1. pair of neutral Ge and W atoms in vacuum, lowest electronic state found, relative to the separate atoms: scalar-relativistic Hartree-Fock (remark: not checked against measurements) E_int at R = 0.35 Å 8196.2 eV, E_int at R = 0.4 Å 5553.2 eV, E_int at R = 0.45 Å 3899.9 eV, E_int at R = 0.5 Å 2806.7 eV, E_int at R = 0.6 Å 1484.5 eV, E_int at R = 0.7 Å 812.5 eV
2. pair of neutral Fe and Te atoms in vacuum, lowest electronic state found, spin-unrestricted: scalar-relativistic r2SCAN expectation value of S² at a separation of 0.7 Å 2.01, expectation value of S² at a separation of 0.8 Å 0.00, expectation value of S² at a separation of 0.9 Å 0.00, expectation value of S² at a separation of 1 Å 2.01, expectation value of S² at a separation of 1.1 Å 2.04, expectation value of S² at a separation of 1.2 Å 2.04
3. gas-phase dissociative electron attachment e⁻ + AlH2(NEtMe) → AlH2 + NEtMe⁻: B2GP-PLYP-D3(BJ)//ωB97X-D3(BJ) (remark: not checked against measurements) thermodynamic threshold (T = 0 K) 3.47 eV
4. cation-codoped polar orthorhombic HfO₂ containing La (6.25% of cation sites) and Ta (6.25% of cation sites), stress-free, one quasi-random Hf28La2Ta2O64 cell: r2SCAN (remark: not checked against measurements) theoretical band gap (counting any defect levels) 4.2 eV
5. reduced-density amorphous InGaZnO₄ (ρ = 5.53 g cm⁻³), O atom (neighbours Ga at 1.83 Å (which has 4 O), In at 2.14 Å (6 O), Zn at 2.15 Å (4 O), In at 2.59 Å (5 O)), defect-free, quenched sample 7: LAK ΔSCF on r2SCAN geometries (remark: not checked against measurements; a learned potential made the glass) O 1s core-level binding energy shift relative to the O average in the defect-free film 0.16 eV
6. gaseous Au(CO), name: carbonylgold: ωB97X-D3(BJ) harmonic vibrational wavenumber (mode 1 of 3, in increasing order) 193 cm^-1, harmonic vibrational wavenumber (mode 2 of 3, in increasing order) 306 cm^-1, harmonic vibrational wavenumber (mode 3 of 3, in increasing order) 2139 cm^-1
7. [Bi(HO₂)₂(H₂O₂)(OH)] dissolved in water, distorted seesaw, singlet, ligand bound by 2 O and 1 OH, protonated at O ×3 and coordinated O; ligand, in any protonation state: peroxide: ωB97M-V/SMD//B3LYP-D4 with no outer waters lowest Wiberg bond order from Bi to the ligand's O 0.57, highest Wiberg bond order from Bi to the ligand's O 0.59, Wiberg bond order from Bi to the ligand's OH 0.10, Wiberg bond order of the Bi–hydroxide bond 0.65
8. Si₀.₅Ge₀.₅(100)(2×1) with two H per dimer (one on each atom), etch step (*Si)Ge(OH)3 + H2O(g) → *SiH + Ge(OH)4(g) (H2O breaking the last Ge-Si back bond; once the site has reacted with 2 H2O), at the Ge that starts bonded to O at 1.78, O at 1.79, O at 1.80 and Si at 2.39 Å, whose 2.39 Å bond breaks, 1.22 nm² cell: r2SCAN+rVV10 (remark: may include the relief of strain in an etched pit; one random arrangement of the alloy) product Si-H bond length (new bond) 1.49 Å
9. AuAgTe₄ (#13), r2SCAN structure, axes b < a < c: PBEsol + Boltzmann transport with a constant mean free path (remark: the same calculation in r2SCAN missed its lab check; without dispersion, so weakly bound layers or chains may lie too far apart; its Fermi surface is small, so slight doping could change this greatly; it has a gap, or nearly one, in some functional, so may be no metal; so anisotropic that a polycrystal's value can lie far from the mean) orientationally averaged weak-field ordinary Hall coefficient at 295 K 12.9 ×10⁻¹⁰ m³/C
10. oxidation of the silicon model compound Si(SiH₃)₃–H at the Si–H bond with ClO⁻ in water, 3 further explicit waters, etchant at 1 mol/L, multistep oxidation: PBE0-D3(BJ)/SMD//B3LYP-D4 (remark: this method missed its lab check) overall free-energy barrier ΔG‡ (25 °C, largest climb from the reactants or any earlier minimum) 78.4 kJ mol⁻¹, base-10 logarithm of the per-bond Eyring rate in s⁻¹ at 25 °C and an etchant concentration of 1 mol L⁻¹ -0.9
11. amorphous indium gallium zinc oxide with an atomic ratio of In:Ga:Zn = 1:3:2, In atom (bonded to 5 O; 1.98 Å from the defect) at an O vacancy (charge +2; the missing O was bonded to 2 In and 2 Zn; nearest metals In at 2.0 Å, In at 2.2 Å, Zn at 2.7 Å, Zn at 3.2 Å and Zn at 3.7 Å): r2SCAN (remark: not checked against measurements; a learned potential made the glass; without the cell's charged background, about 0.2 eV higher per unit of positive charge; with the core hole its sign may differ) In 1s binding energy shift in the initial-state approximation, relative to the In mean in the pristine film 0.66 eV, initial-state In 1s core-level shift (CLS) from the same atom's binding energy in the pristine structure 0.51 eV
12. gaseous CH3PO2OH: ωB97M-V//ωB97X-D3(BJ) (remark: not checked against measurements) adiabatic ionisation energy to the rearranged cation 7.72 eV
13. amorphous In-Ga-Zn oxide (In:Ga:Zn = 5:1:6), In atom (bonded to 6 O at 2.07 to 2.30 Å), defect-free, quenched sample 1: HSE06 on r2SCAN geometries (remark: such values missed their lab check, which had only other elements; a learned potential made the glass) quadrupole coupling constant C_Q of ¹¹⁵In 206 MHz
14. hydrogenated amorphous silicon carbide (a-SiC:H, 42 at.% H, Si₄₀C₄₄H₆₀ cell), one NH3 molecule, at one cell's bottleneck, in a ring of 9 Si and 9 C atoms, centred 1.17 Å from the nearest atom of the undisturbed glass, closest contact H to H 1.51 Å, at the transition state: r2SCAN+rVV10 (remark: the glass is a bond-switching model; a lower path may be missing) ω_harm of the guest (7th highest mode, fixed host) 570 cm^-1, ω_harm of the guest (8th highest mode, fixed host) 530 cm^-1, ω_harm of the guest (9th highest mode, fixed host) 340 cm^-1, ω_harm of the guest (10th highest mode, fixed host) 300 cm^-1, ω_harm of the guest (11th highest mode, fixed host) 270 cm^-1
15. fluorinated (1̄11) facet of m-ZrO₂ carrying 18.0 F per square nanometre, ligand transfer F* + Hhfac → hfac* + HF, which hands hfac to a top Zr atom (originally bonded to 5 F and 3 O), 1.33 nm² cell: transition-state theory on RPBE//r2SCAN+rVV10 (remark: r2SCAN+rVV10 missed its lab check on barriers; a lower path may exist; the starting site has a lower form; the surface is metastable, as it has a lower form) log10 of the rate of passing over the activation barrier in s⁻¹ per available site, gas reactant at 1 Torr, 150 °C -26.4, log10 of the rate of passing over the activation barrier in s⁻¹ per available site, gas reactant at 1 Torr, 250 °C -21.5, log10 of the rate of passing over the activation barrier in s⁻¹ per available site, gas reactant at 1 Torr, 350 °C -18.0
16. antipolar orthorhombic (Pbca) HfO₂ doped with 6.25 cat.% Si, clamped to the polar phase's (111) plane at +3% biaxial strain, in its own lowest orientation, one quasi-random Hf30Si2O64 cell: LDA (remark: not checked against measurements) E_rel (reference: monoclinic film) 78.5 meV per formula unit
17. reaction CHCCHCHCC* + O* → CCCHCHCC* + OH* on the Mo(110) surface: r2SCAN+rVV10//rev-vdW-DF2 (remark: the same calculation in rev-vdW-DF2 missed its lab check) activation barrier from reactants adsorbed at infinite separation 1.94 eV
18. pair of neutral S and As atoms in vacuum, lowest electronic state found, relative to the separate atoms: scalar-relativistic CCSD(T) (remark: not checked against measurements) E_int at R = 1.5 Å 5.278 eV, E_int at R = 1.6 Å 1.174 eV, E_int at R = 1.8 Å -2.738 eV, E_int at R = 2 Å -3.680 eV
19. a free-standing (001) film of 5 cation layers cut from rutile (P42/mnm) TiO2, bare: r2SCAN+rVV10 (remark: not checked against measurements) distance between cation planes 1 and 2, counting inward from the surface (average of top and bottom faces) 1.087 Å, distance between cation planes 2 and 3, counting inward from the surface (average of top and bottom faces) 1.664 Å
20. gas-phase dissociative attachment (e + WO(OH) → OH + WO⁻): B2GP-PLYP-D3(BJ)//ωB97X-D3(BJ) (remark: not checked against measurements) thermodynamic threshold (T = 0 K) 3.98 eV
21. adlayer of dmpd on Ru(0001), 1.59 nm² cell, dmpd: 2,4-dimethylpentadienyl: RPBE//rev-vdW-DF2 (remark: not checked against measurements) adsorbate formation energy averaged over the layer, 0.6 nm⁻², with chemical potentials set by CH₄(g) and H₂(g) 6.95 eV, adsorbate formation energy averaged over the layer, 1.3 nm⁻², with chemical potentials set by CH₄(g) and H₂(g) 7.17 eV, adsorbate formation energy averaged over the layer, 1.9 nm⁻², with chemical potentials set by CH₄(g) and H₂(g) 7.31 eV, adsorbate formation energy averaged over the layer, 2.5 nm⁻², with chemical potentials set by CH₄(g) and H₂(g) 7.86 eV, adsorbate formation energy averaged over the layer, 3.8 nm⁻², with chemical potentials set by CH₄(g) and H₂(g) 8.47 eV
22. Hf(NMe2)4 adsorbed on Ge(100)-(2×1), with one OH and one H on each dimer, and every OH on the same side of the row, coverage 0.78 per nm², intact: r2SCAN+rVV10 (remark: at best metastable, as a reacted form is lower in r2SCAN+rVV10) substrate deformation energy E_def,sub 0.15 eV, E_def(adsorbate) 0.55 eV, interaction energy (E_int) of the distorted fragments, adsorbate and surface -1.99 eV, nonlocal dispersion component of E_ads -0.68 eV
23. an isolated pair of neutral S and Kr atoms, lowest electronic state found, head-on collision, by centre-of-mass energy: scalar-relativistic ωB97M-V (remark: not checked against measurements) minimum internuclear distance at a collision energy of 1 eV 2.174 Å, minimum internuclear distance at a collision energy of 3 eV 1.845 Å, minimum internuclear distance at a collision energy of 10 eV 1.572 Å, minimum internuclear distance at a collision energy of 30 eV 1.323 Å, minimum internuclear distance at a collision energy of 100 eV 1.040 Å, minimum internuclear distance at a collision energy of 300 eV 0.765 Å
24. reaction TiHCpCl2* → TiCpCl2* + H* on Al-terminated Al3Ti(110): harmonic transition-state theory on RPBE//rev-vdW-DF2 log₁₀ of the forward rate constant kf (s⁻¹) at 200 °C 8.3, log₁₀ of the forward rate constant kf (s⁻¹) at 300 °C 9.2, log₁₀ of the forward rate constant kf (s⁻¹) at 400 °C 9.8, base-10 logarithm of the per-site reverse rate constant in s⁻¹ at 300 °C and unit coverages 9.9